{"formula": "ordered CuGaTe1.5S0.5", "sg": "C2", "xc": "PET-OMat-S (machine-learned potential)", "average volume per atom [Å³ per atom]": 25.7}
{"formula": "Mg2Sb2O7", "sg": "C2/m", "xc": "r²SCAN", "cell parameter a [Å]": 6.417, "b-axis lattice constant [Å]": 9.123, "cell length c [Å]": 5.201, "density ρ [g/cc]": 4.475, "mean nearest-neighbor separation [Å]": 1.911, "β (conventional cell) [degrees]": 99.98}
{"formula": "V4NiGaC2", "sg": "P-6m2", "xc": "MACE-MPA-0 (machine-learned potential)", "bulk modulus B [GPa]": 171}
{"formula": "Ti6Ga2C", "sg": "Fm-3m", "xc": "BLYP", "density of states within about 0.2 eV of the Fermi energy [states/eV per atom]": 1.510, "max. atomic spin moment ms [μ_B]": 0.000}
{"formula": "ordered Sc0.25Ga0.5Al0.25N", "sg": "Pmm2", "xc": "HSE", "calculated band-gap energy [eV]": 3.75}
{"formula": "Sc2Zr2O7", "sg": "Fd-3m", "xc": "MACE-MPA-0 (machine-learned potential)", "isotropic shear modulus μ (Hill approximation) [GPa]": 71.85, "Young's modulus E in the Hill approximation [GPa]": 187.4, "c11 [GPa]": 311.8, "c12 [GPa]": 83.52, "c44 [GPa]": 52.24, "ν_VRH": 0.304}
{"formula": "TaPtGa", "sg": "P63/mmc", "xc": "r²SCAN+rVV10", "formation energy [eV atom⁻¹]": -0.57}
{"formula": "MgHg3O4", "sg": "Cmmm", "xc": "LDA", "density of states within about 0.4 eV of the Fermi energy [states/eV per atom]": 0.146}